Simulation summary

V9Te7Se (P1) | r2SCAN (remark: doubtful: it includes the strain energy of another functional's geometry) | enthalpy of formation -0.4 eV per atom
Ni2P2Sr (I4/mmm) | MACE-MPA-0 (machine-learned potential) | enthalpy of formation -0.8 eV per atom
FrInO2 (I-42d) | MS-PBEl (remark: doubtful: it includes the strain energy of another functional's geometry) | enthalpy of formation -1.4 eV per atom
Fe2Ni5 (C2/c) | HSE06 (remark: doubtful: it includes the strain energy of another functional's geometry) | enthalpy of formation -0.1 eV per atom
Au3CuSn3 (R-3) | PBEsol | enthalpy of formation -0.1 eV per atom
Ba2TiO4 (P21/c) | r2SCAN+rVV10 (remark: doubtful: it includes the strain energy of another functional's geometry) | enthalpy of formation -3.3 eV per atom; vs experimental value: formation enthalpy -2243 kJ/mol (298 K)
As7Nb2PTa2 (P1) | SCAN (remark: doubtful: it includes the strain energy of another functional's geometry) | enthalpy of formation -0.6 eV per atom
Hg2Se2Te3Zn3 (R3m) | PBEsol | enthalpy of formation -0.3 eV per atom